Simulation summary

When a Si0.09375Ge0.90625/Si0.875Sn0.125 heterostructure, coherently strained to (001)-oriented Si0.25Ge0.75 is calculated with HSE06 with spin–orbit coupling, the conduction band offset E_c(Si0.875Sn0.125) − E_c(Si0.09375Ge0.90625) is -0.454 eV, the valence band offset E_v(Si0.09375Ge0.90625) − E_v(Si0.875Sn0.125) is 0.415 eV, the calculated E_g(Si0.09375Ge0.90625) is 0.806 eV and the calculated E_g(Si0.875Sn0.125) is 0.768 eV.
We ran HSE06 with spin–orbit coupling on Zn0.625Mg0.375S0.9375Te0.0625/Al0.0625Ga0.9375As on GaAs(110) (remark: this method failed a lab check: barrier for electrons) and found that its conduction band offset E_c(Al0.0625Ga0.9375As) − E_c(Zn0.625Mg0.375S0.9375Te0.0625) is -0.0728 eV.